Simulation summary

## NiPt2Zr3Ge3 [P3m1, trigonal], (11-20) plane strained biaxially by -1%
HSE06 results
remark: doubtful
CBM effective mass: 0.94 m_e

## Ni4MnY [F-43m, cubic]
r2SCAN results
heat of formation: -0.33 eV per atom

## HfCu2Cs2Se4 [C222, orthorhombic]
LDA results
computed minimum direct band gap: 1.889 eV

## GeTiO3 [P4mm, tetragonal], at 12 GPa
OFR2 results
cell volume per atom: 11.0 Å³/atom

## Sn2TaSSe5 [P3m1, trigonal], (0001) plane strained biaxially by -2.25%
HSE06+D3(BJ) results
computed E_gap: 0.00 eV

## In3N2Sb [P31m, trigonal]
PET-OMAD-S (machine-learned potential) results
cell volume per atom: 20.6 Å³/atom

## GaCuDy2 [P4/mmm, tetragonal]
PBEsol results
remark: not the ground state
DOS within ~0.2 eV of E_F: 4.791 states/eV per atom
mean Fermi velocity ⟨v_F⟩: 0.594 10⁵ m/s
electron spin polarization in an energy window around E_F: -84.89 %
largest atomic spin magnetic moment: 4.682 μB

## CrAlF6 [P4/mmm], spins 120° spiral
PBEsol results
largest atomic spin magnetic moment: 2.276 μB
energy relative to the ferromagnetically initialized state: -43.89 meV per Cr atom